When Cu(cyclo[CH2CH2CHCHCH2CHCHCH])(hfac) adsorbed on Al-terminated θ-CuAl2(001) (hfac: hexafluoroacetylacetonate) is calculated with rev-vdW-DF2 (remark: a pose with a barely broken bond is lower; some starts fell apart, so it may be short-lived), the shortest Cu–Al bond length between adsorbate and surface is 2.46 Å, the shortest C–Al bond length between adsorbate and surface is 2.10 Å, the shortest O–Al bond length between adsorbate and surface is 1.80 Å, the length of the longest Cu-C bond within the adsorbed species is 2.33 Å, the longest C-C bond length in the adsorbate is 1.54 Å and the length of the longest O-C bond within the adsorbed species is 1.42 Å.